Calculated properties

With r2SCAN, we obtain for CuAlGe2As4 (I-42m) a heat of formation of -0.18 eV/atom.

With vdW-DF-cx, we obtain for SrCaSeS (P4mm) a heat of formation of -2.17 eV/atom.

Calculations on InCrO3 (R3c) with PBEsol yield a heat of formation of -1.75 eV/atom.

With r2SCAN+rVV10, we obtain for tetragonal CsFeBr4 (I41/a) a heat of formation of -1.19 eV/atom.

With r2SCAN+U, we obtain for monoclinic Ac2MnPdO6 (C2/m) a heat of formation of -2.62 eV/atom.

Calculations on tetragonal cesium metaperiodate (I41/amd) with r2SCAN yield a heat of formation of -0.74 eV/atom.

With r2SCAN, we obtain for orthorhombic RbTl2AlF6 (Immm) a heat of formation of -2.95 eV/atom.

Calculations on orthorhombic Pr2SnS5 (Pbam) with r2SCAN yield a heat of formation of -1.70 eV/atom.

Calculations on K2AgMnBr6 (P21/c) with r2SCAN+U yield a heat of formation of -1.28 eV/atom.

When Ga2Se3 (cubic, F-43m) is measured, the formation enthalpy is -408.8 kJ/mol, or -0.8474 eV/atom (298 K). With PBE, we obtain for monoclinic digallium triselenide a heat of formation of -0.59 eV/atom.

Calculations on Mn2O2(SO4) (P-42m) with PBE yield a heat of formation of -1.44 eV/atom.

Calculations on hexagonal BaZnOTe (P63mc) with HSEsol yield a heat of formation of -1.79 eV/atom.

Calculations on orthorhombic PbZn2O4 (Imma) with r2SCAN yield a heat of formation of -1.32 eV/atom.

With r2SCAN+rVV10, we obtain for monoclinic Rb3Pd2Sc3Se10 (Cm) (non-spin-polarized) a heat of formation of -1.31 eV/atom.

With HSEsol, we obtain for tetragonal lead bromofluoride (P4/nmm) a heat of formation of -1.72 eV/atom.

Calculations on orthorhombic Zr2TiAl4Si3 (Amm2) with PBE yield a heat of formation of -0.54 eV/atom.

With r2SCAN, we obtain for tetragonal Li4SiTe4 (I-42m) a heat of formation of -0.77 eV/atom.

With r2SCAN, we obtain for orthorhombic ScPtGa4 (Cmcm) (non-spin-polarized) a heat of formation of -0.61 eV/atom.

With PBE, we obtain for rhombohedral Li4SiB (R-3m) a heat of formation of -0.13 eV/atom.

Calculations on orthorhombic ThCl2F2 (Immm) with r2SCAN+rVV10 yield a heat of formation of -3.51 eV/atom.

With r2SCAN, we obtain for monoclinic CsAlSe2 (C2/c) a heat of formation of -1.40 eV/atom.

With r2SCAN+rVV10, we obtain for monoclinic PbLu2Se4 (P2/m) a heat of formation of -1.66 eV/atom.

With r2SCAN, we obtain for tetragonal Ac2AgIn (P4/mmm) a heat of formation of -0.41 eV/atom.

Calculations on orthorhombic TaOsB (Pnma) with PBE yield a heat of formation of -0.43 eV/atom.